When a single Mo adatom on two layers of pseudomorphic W on Ru(0001) is calculated with transition-state theory on RPBE (remark: not checked against measurements; probably depends on the cell's size; the added element's arrangement is assumed; the prefactor is assumed, and may be tenfold off), the Γ_hop per path in the second easiest direction at 25 °C is 2.3e+09 s⁻¹, the Γ_hop per path in the second easiest direction at 100 °C is 1.4e+10 s⁻¹, the Γ_hop per path in the second easiest direction at 250 °C is 1.2e+11 s⁻¹ and the Γ_hop per path in the second easiest direction at 400 °C is 4.2e+11 s⁻¹.

We ran transition-state theory on PBEsol on an individual F atom on the (110) surface of Ir (remark: the same calculation in r2SCAN+rVV10 missed its lab check on barriers; the saddle is unconfirmed) and found that its Γ_hop per path in the second easiest direction at 25 °C is 8.5e+07 s⁻¹, its Γ_hop per path in the second easiest direction at 100 °C is 6.4e+08 s⁻¹, its Γ_hop per path in the second easiest direction at 250 °C is 6.5e+09 s⁻¹ and its Γ_hop per path in the second easiest direction at 400 °C is 2.3e+10 s⁻¹.

When a single Mg adatom on W(211) is calculated with transition-state theory on RPBE with PBEsol's prefactor (remark: the same calculation in r2SCAN+rVV10 missed its lab check on barriers), the Γ_hop per path in the second easiest direction at 25 °C is 0.00012 s⁻¹, the Γ_hop per path in the second easiest direction at 100 °C is 0.28 s⁻¹, the Γ_hop per path in the second easiest direction at 250 °C is 1900 s⁻¹ and the Γ_hop per path in the second easiest direction at 400 °C is 260000 s⁻¹.

When a H monomer on bare NiAl(110) is calculated with transition-state theory on r2SCAN+rVV10 (remark: this method missed its lab check on barriers), the Γ_hop per path in the second easiest direction at 25 °C is 1.4 s⁻¹, the Γ_hop per path in the second easiest direction at 100 °C is 570 s⁻¹, the Γ_hop per path in the second easiest direction at 250 °C is 540000 s⁻¹ and the Γ_hop per path in the second easiest direction at 400 °C is 2.5e+07 s⁻¹.

We ran transition-state theory on RPBE with r2SCAN+rVV10's prefactor on an individual Zr atom on the (110) surface of Cu (remark: the same calculation in r2SCAN+rVV10 missed its lab check on barriers; the adatom is metastable, as it's lower once it enters or rearranges the surface) and found that its Γ_hop per path in the second easiest direction at 25 °C is 9.2e-18 s⁻¹, its Γ_hop per path in the second easiest direction at 100 °C is 8e-12 s⁻¹, its Γ_hop per path in the second easiest direction at 250 °C is 4.7e-05 s⁻¹ and its Γ_hop per path in the second easiest direction at 400 °C is 0.27 s⁻¹.

We ran transition-state theory on r2SCAN+rVV10 on a single S adatom on Al(110) (remark: this method missed its lab check on barriers; a lower route may have been missed) and found that its Γ_hop per path in the second easiest direction at 25 °C is 860 s⁻¹, its Γ_hop per path in the second easiest direction at 100 °C is 70000 s⁻¹, its Γ_hop per path in the second easiest direction at 250 °C is 1.1e+07 s⁻¹ and its Γ_hop per path in the second easiest direction at 400 °C is 1.7e+08 s⁻¹.